Simulation summary

When Ru7Co (P-6m2, #187) is calculated with MACE-MPA-0 (machine-learned potential), the volume is 13.6 Å³/atom.
We ran DFT-LDA on the (11-20) surface of Cs4HgP2 (R-3m) (15.3 Å film) (remark: doubtful: it includes the strain energy of another functional's geometry) and found that its surface energy is 0.33 J/m2.
We ran r2SCAN+D3(BJ) on a H atom occupying a N lattice site (site 2 of 3) in Nb4VN5 (P-6m2, #187) (1 out of 20) and found that its density of states within about 0.4 eV of the Fermi level is 0.233 states/eV per atom.
We ran r2SCAN meta-GGA on a Ca4PbTe5(100) slab (I4/mmm, #139) (4.5 Å thick film) and found that its surface energy is 0.48 J/m2.